{"compound": "HF-mediated Sn–O bond scission in the SnO model cluster Sn(OH)-OSnOH in water", "system": "microsolvated by 3 extra waters, 1 mol/L etchant, metal binds the entering ligand first", "method": "LC-ωPBE-D3(BJ)/SMD//B3LYP-D4", "remark": "this method missed its lab check; the change with temperature is unreliable; rough, as its top isn't a saddle; the metal has fewer neighbors than in many solids, so may react far more easily than its film; the metal may hold too few waters; ωB97M-V's barriers on metals are below measured ones; forms with a further bridge, which can be much lower, were left out", "common logarithm of the transition-state theory (TST) rate per bond per second in 1 molar etchant at 80 °C": 8.3}
{"compound": "GaN(0001) carrying 3 Cl per 4 outermost Ga", "system": "one impact of a neutral 15 eV Ar atom, target at 0 K, bombarded at normal incidence, line of incidence 1.42 Å from Cl (1.8 Å above the surface) and 0.16 Å from Ga (0.1 Å deep), depth zero at the highest host atom, negative on the vacuum side", "method": "r2SCAN molecular dynamics", "remark": "one trajectory, not a mean", "E_kin,slab(t = 46.4 fs) [eV]": 4.51, "E_kin,slab(t = 63.1 fs) [eV]": 7.13, "E_kin,slab(t = 127.7 fs) [eV]": 4.75, "E_kin,slab(t = 150.1 fs) [eV]": 5.88, "E_kin,slab(t = 169.8 fs) [eV]": 5.37, "E_kin,slab(t = 209.1 fs) [eV]": 5.20}
{"compound": "AgCl (100) surface", "system": "reaction Ag(CO)* + Cl* → Ag vacancy + AgCl(CO)(g) at a top Ag atom (originally bonded to 4 Cl), 1.81 nm^2 surface supercell", "method": "RPBE//r2SCAN+rVV10", "remark": "not checked against measurements; the whole slab distorted, so it may not be the real surface", "E_des of the etch product [eV]": -0.10}
{"compound": "InP", "system": "Ni substituting for In (NiIn), total magnetization (μB): 3 for q = 0, 2 for q = -1", "method": "HISS", "remark": "this method missed its lab check", "E(-1/0) - E_VBM [eV]": 0.12, "E_CBM - E(-1/0) [eV]": 1.61, "observed": "InP (F-43m): defect level above the valence band = 0.48 eV (for Ni, first acceptor, isolated substitutional, DLTS)"}
{"compound": "gaseous Hf(NMe2)3(OH)", "system": "name: tris(dimethylamido)(hydroxo)hafnium", "method": "G0W0@ωB97X-D3(BJ)//ωB97X-D3(BJ)", "remark": "not checked against measurements", "vertical ionization energy from occupied level 7 (counted from the HOMO, degenerate levels as one) [eV]": 14.8, "vertical ionization energy from occupied level 8 (counted from the HOMO, degenerate levels as one) [eV]": 15.2, "vertical ionization energy from occupied level 9 (counted from the HOMO, degenerate levels as one) [eV]": 15.6, "vertical ionization energy from occupied level 10 (counted from the HOMO, degenerate levels as one) [eV]": 16.3, "vertical ionization energy from occupied level 11 (counted from the HOMO, degenerate levels as one) [eV]": 19.6, "vertical ionization energy from occupied level 12 (counted from the HOMO, degenerate levels as one) [eV]": 22.6}
{"compound": "perovskite BaTiO3 with 1 Bi for Ba and 1 Sc for Ti in 8 formula units", "system": "one quasi-random cell, stress-free, space group R3m, pseudocubic axes a ≤ b ≤ c, single domain at 0 K and fixed strain", "method": "DFT-PBEsol", "remark": "the same calculation in r2SCAN+rVV10 missed its lab check; the cell is polar, so this may be a frozen ferroelectric's response", "effective dielectric constant along the c axis over a ±1 MV/cm field range": 52.4, "field-induced polarisation along c at 1 MV/cm, stiffer sense [μC/cm2]": 4.15, "Wst at 1 MV/cm (along c, stiffer sense) [J/cm³]": 2.03, "electric polarisation induced by a 1 MV/cm field in the more polarisable sense of the c axis [μC/cm2]": 4.96, "volumetric energy density stored on charging to 1 MV/cm along c with the softer bias polarity [J/cm³]": 2.59}
{"compound": "the reaction Si2H6* → SiH3SiH2* + H* on Ni/Si-terminated NiSi(111) precovered with 1.9 Me-amd per nm²", "system": "1.54 nm² cell, Me-amd: N,N'-dimethylacetamidinate", "method": "harmonic transition-state theory on optB88-vdW//rev-vdW-DF2", "remark": "the same calculation in rev-vdW-DF2 missed its lab check on clean surfaces' barriers; an adsorbed state may be short-lived; the layer rearranges into a higher form than its reference, and a lower one may exist; the search may have missed a lower arrangement of the layer; getting through the layer probably has a higher barrier", "log10(k1/s⁻¹), forward step, T = 200 °C": 7.3, "log10(k1/s⁻¹), forward step, T = 300 °C": 8.0, "log10(k1/s⁻¹), forward step, T = 400 °C": 8.5}
{"compound": "rupture of the Ga–O linkage in [Ga(OH)3-OSi(OH)3]⁻, a cluster model of gallium silicate, on reaction with HF2⁻ under aqueous conditions", "system": "microsolvated by 3 extra waters, 1 mol/L etchant, metal binds the entering ligand first", "method": "r2SCAN-D4/SMD//B3LYP-D4", "remark": "this method missed its lab check; continuum solvation is poor at so high a charge; the metal has fewer neighbors than in many solids, so may react far more easily than its film; the metal may hold too few waters; ωB97M-V's barriers on metals are below measured ones; forms with a further bridge, which can be much lower, were left out", "ΔG‡ at 25 °C (maximum rise in G from the reactants or any prior minimum) [kJ/mol]": 38.9, "common logarithm of the transition-state theory (TST) rate per bond per second in 1 molar etchant at 25 °C": 6.0}
{"compound": "reaction Ru(CH2CHCHCH2)(PhEt)* → Ru(PhEt)* + CH2CHCHCH2* on Ru(0001) precovered with 0.6 PhEt per nm²", "system": "1.59 nm² cell, PhEt: ethylbenzene", "method": "rev-vdW-DF2", "remark": "this method missed its lab check on clean surfaces' barriers; a bond is so stretched that an adsorbate may be little more than its pieces; the barrier may be far too high, as the path may not begin at the reactant's lowest pose; DFT didn't follow the whole path", "activation energy from the adsorbed reactant [eV]": 0.82}
{"compound": "Si(100)-(2×1), with one F on each dimer atom", "system": "surface Si atom (bonded to F and 3 Si, and to N of the adsorbate; 1.1 Å below the adsorbate-free surface's top heavy atom) beside intact adsorbed Ta(NMe2)5, coverage 0.85 per nm²", "method": "r2SCAN+rVV10", "remark": "at best metastable, as a reacted form is lower", "bond length d(Si-F) [angstrom]": 1.93, "shortest Si–Si bond length [angstrom]": 2.39, "longest Si–Si bond length [angstrom]": 2.55, "r(Si_surf–N_ads) [angstrom]": 1.88}
{"compound": "reaction TiCpCl3(g) + 3 Al(C2H5)3(g) → TiAl(s) + AlCp(g) + AlCl3(g) + 9 C2H4(g) + 9/2 H2(g)", "method": "RPBE//rev-vdW-DF2", "remark": "this method missed its lab check, putting depositions too far uphill", "reaction energy (electronic) [eV]": 8.39, "reaction free energy at 200 °C with each gas at 1 bar [eV]": -0.05, "reaction free energy at 300 °C with each gas at 1 bar [eV]": -1.53, "reaction free energy at 400 °C with each gas at 1 bar [eV]": -2.99}
{"compound": "the reaction AlBr2* → AlBr* + Br* on Mo(110)", "method": "RPBE//rev-vdW-DF2", "remark": "this method puts whole depositions too far uphill", "reaction energy for separately adsorbed reactants and products [eV]": -0.87}